orthorhombic Nb₂V₃Ru (Cmmm, no. 65) / DFT (LDA) (remark: doubtful: it includes the strain energy of another functional's geometry) / excess enthalpy over a mechanical mixture of Cmmm Nb₅Ru and Cmmm V₅Ru 58.32 meV/atom